1. (001)-oriented FeCoNi3 surface (space group Cmcm, #63), d_slab = 5.2 Å: GGA-PBEsol surface energy 2.80 J/m2